Calculated properties

DFT (PBEsol) predicts that substitutional zirconium on the silicon site (Zr$_\text{Si}$) in cubic cobalt silicide (CoSi) (space group #198) (remark: not checked against measurements) has a formation energy relative to that of Zr's most stable site (extreme Co-rich limit, where a native defect costs no energy) of 0.00 eV, a formation energy relative to that of Zr's most stable site (extreme Si-rich limit, where a native defect costs no energy) of 0.09 eV and a formation energy relative to that of Zr's most stable site (chemical potentials midway between their two extremes) of 0.00 eV. RPBE predicts that substitutional zirconium on the silicon site (Zr$_\text{Si}$) in tetragonal molybdenum silicide (MoSi$_2$) (space group #139) (remark: not checked against measurements) has a formation energy relative to that of Zr's most stable site (extreme Mo-rich limit, where a native defect costs no energy) of 0.00 eV, a formation energy relative to that of Zr's most stable site (extreme Si-rich limit, where a native defect costs no energy) of 5.51 eV and a formation energy relative to that of Zr's most stable site (chemical potentials midway between their two extremes) of 1.49 eV.